HSE06 run on Zn3BeAlAsS4 in C2, monoclinic finished: calculated minimum vertical gap between the valence and conduction bands = 2.84 eV
r2SCAN run on AlTi4N4 in I4/m, tetragonal finished: bulk modulus B_0 = 235 GPa
r²SCAN+rVV10 run on TlHf2Se4 in Cmcm, orthorhombic finished: E_form = -1.23 eV atom⁻¹
r²SCAN+rVV10 run on BAs3O6 in P-1, triclinic finished: stabilization energy due to electron self-trapping = 1.06 eV, electron polaron level depth (E_CBM − ε_pol) = 3.11 eV, self-trapping energy of a metal- or metalloid-centered electron polaron = 1.06 eV
r²SCAN+rVV10 run on monoclinic Sr2CaWO6, (011) face (remark: perhaps lowered by a distortion) finished: surface energy = 1.38 J m-2
r2SCAN run on HfZr3Fe4Ge2Si2 in Pmm2, orthorhombic, (012) face finished: surface energy = 2.19 J m-2
r2SCAN run on Ta4AlC3 MAX phase, Vac_Al^{0} center finished: total magnetic moment change ΔM upon vacancy formation = 0.00 μB
r²SCAN+rVV10 run on LaSiTe3 in P2_1/c, monoclinic finished: density = 5.69 g cm⁻³, signed distance to the hull of all other phases (positive above) = 1 meV/atom, cohesion energy = 4.33 eV atom⁻¹
r²SCAN+rVV10 run on Lu7Pd6 in Pmm2, orthorhombic finished: E_form = -0.82 eV atom⁻¹
r2SCAN run on Sc3Ti2Ge3 in Pnma, orthorhombic finished: magnetic moment per atom = 0.33 μB/atom
r²SCAN+rVV10 run on KPb14RuO16 in P4mm, tetragonal, (102) face finished: surface energy = 0.46 J m-2
r2SCAN run on Pa2CuAu3 in Pmm2, orthorhombic finished: V/N = 20.5 Å³/atom
r²SCAN+rVV10 run on Zn9Se8Cl2 in Pm finished: shear modulus G = 23 GPa, Young's modulus (Y) = 59 GPa
r²SCAN+D4 run on GeSi4Cl2 in P-3m1, trigonal finished: density = 2.61 g cm⁻³, signed distance to the hull of all other phases (positive above) = 72 meV/atom
r2SCAN run on NiIr2 in Immm, orthorhombic finished: density = 18.82 g cm⁻³, signed distance to the hull of all other phases (positive above) = 7 meV/atom, cohesion energy = 6.28 eV atom⁻¹, density of states at the Fermi level = 1.02 per eV per atom
r²SCAN+U run on Cs9K3Mn2W4O24 in P1, triclinic finished: shear modulus G = 8 GPa, Young's modulus (Y) = 22 GPa
HSE06 run on Cd2Be2TeSe3 in C2, monoclinic finished: calculated energy gap = 2.47 eV
r2SCAN run on Na14Cd3Sb4O20 in P-1, triclinic finished: density = 4.80 g cm⁻³, cohesion energy = 3.78 eV atom⁻¹
r2SCAN run on Zn19Hf11Zr8TaN40 in Cm, monoclinic finished: density = 8.02 g cm⁻³, density of states at the Fermi level = 0.134 per eV per atom
r²SCAN+rVV10 run on Mg2InAsTe2 in P6_3mc, hexagonal finished: magnetic moment per atom = 0.00 μB/atom
r2SCAN run on LaLu(BO3)2 in R-3, rhombohedral, (10-17) face finished: surface energy = 0.97 J m-2
r2SCAN run on NaGaSi2O6 in I41/a finished: shear modulus G = 28 GPa, Young's modulus (Y) = 72 GPa
r²SCAN+rVV10 run on Ca3La2Ni7 in P-3m1, trigonal finished: bulk modulus B_0 = 49 GPa
r²SCAN+rVV10 run on rubidium tetrachloroaurate(III) (RbAuCl4) in C2/c, monoclinic, (101) face finished: surface energy = 0.22 J m-2